Computed values

formula	system	functional	remark	desorption energy E_des of the volatile product [eV]
amorphous SiO2 with 4.1 OH per nm²	etch step (*O)SiF3 + CF4(g) → *OCF3 + SiF4(g) (CF4 breaking the last Si-O back bond; once the site has reacted with 2 HF), at the Si that starts bonded to F at 1.56, F at 1.57, F at 1.57 and O at 1.60 Å, whose 1.60 Å bond breaks, 1.45 nm² cell	HSE06-D3(BJ)//r²SCAN+rVV10 with a CCSD(T) cluster correction	not checked against measurements; a better way to the gas may need less; one patch of a glass that a learned potential made; one site of one small amorphous model; the surface is metastable, as it has a lower form	0.25
slab of Si(111) whose top-layer atoms are each capped with one H	etch step (*Si)3SiH + I(g) → (*Si)3Si• + HI(g) (I• taking H), 1.15 nm² cell	HSE06-D3(BJ)//r²SCAN+rVV10 with a CCSD(T) cluster correction	not checked against measurements; the product is barely a minimum	0.23